Simulation summary

TiAgAl6 intermetallic in P-6m2 by r²SCAN → interband ε2 at 3 eV 25, interband ε2 at 5 eV 5.0
Sc3Mn3Al7Si5 (scandium manganese aluminum silicide) in P63/mmc by r²SCAN → interband ε2 at 0.5 eV 32, interband ε2 at 0.75 eV 38, interband ε2 at 1 eV 47, interband ε2 at 1.25 eV 37, interband ε2 at 1.5 eV 29, interband ε2 at 2 eV 24